Simulation summary

With r²SCAN, we obtain for a neutral Ge-on-Si antisite in Ge4Si [I41/amd] (50-atom cell) an average outward movement of the atoms coordinating the defect site of 0.041 Å and a largest displacement magnitude among host-lattice atoms of 0.041 Å.
With r²SCAN, we obtain for a neutral N vacancy (site 2 of 3) in ScAl5N6 [P-4m2] (48-atom cell) an average outward movement of the atoms coordinating the defect site of 0.048 Å and a largest displacement magnitude among host-lattice atoms of 0.073 Å.
Calculations on a neutral V_Al center (site 2 of 2) in Sc5Al3N8 [P4mm, tetragonal] (32-atom cell) with r²SCAN yield an average outward movement of the atoms coordinating the defect site of 0.160 Å and a largest displacement magnitude among host-lattice atoms of 0.253 Å.
Calculations on a neutral V_In center in HfTiInAl [P4mm, tetragonal] (32-atom cell) with r²SCAN yield an average outward movement of the atoms coordinating the defect site of -0.032 Å and a largest displacement magnitude among host-lattice atoms of 0.081 Å.
Calculations on a neutral V_Sb center (site 5 of 8) in In2GaAlSb4 [Pm, monoclinic] (32-atom cell) with r²SCAN yield an average outward movement of the atoms coordinating the defect site of -0.196 Å and a largest displacement magnitude among host-lattice atoms of 0.735 Å.
Calculations on a neutral Yb_Zn center (site 2 of 3) in YbZn11 [I4_1/amd, tetragonal] (24-atom cell) with r²SCAN yield an average outward movement of the atoms coordinating the defect site of 0.153 Å and a largest displacement magnitude among host-lattice atoms of 0.456 Å.
With r²SCAN, we obtain for a neutral V_In center in InGa2Al2N5 [I4mm, tetragonal] (50-atom cell) an average outward movement of the atoms coordinating the defect site of 0.065 Å and a largest displacement magnitude among host-lattice atoms of 0.106 Å.
With HSE06, we obtain for a neutral S vacancy (site 5 of 5) in CdZn5S5Se [Cm] (36-atom cell) an average outward movement of the atoms coordinating the defect site of -0.101 Å and a largest displacement magnitude among host-lattice atoms of 0.766 Å.
Calculations on a neutral V_S center (site 4 of 6) in CdZn5S6 [Cm, monoclinic] (48-atom cell) with HSE06 yield an average outward movement of the atoms coordinating the defect site of -0.190 Å and a largest displacement magnitude among host-lattice atoms of 0.610 Å.
Calculations on a neutral Zr_Sb center (next to 6 Sb, 3 Ti and 4 Zr) in ZrTiSb2 [P2_1, monoclinic] (32-atom cell) with r²SCAN yield an average outward movement of the atoms coordinating the defect site of -0.009 Å and a largest displacement magnitude among host-lattice atoms of 0.203 Å.
Calculations on a neutral V_Sr center in SrZrPd2 [P4/mmm, tetragonal] (32-atom cell) with r²SCAN yield an average outward movement of the atoms coordinating the defect site of -0.090 Å and a largest displacement magnitude among host-lattice atoms of 0.472 Å.
With r²SCAN, we obtain for a neutral Ga vacancy (3-fold site) in Ga2Al4N3P3 [P3m1] (48-atom cell) an average outward movement of the atoms coordinating the defect site of 0.344 Å and a largest displacement magnitude among host-lattice atoms of 0.349 Å.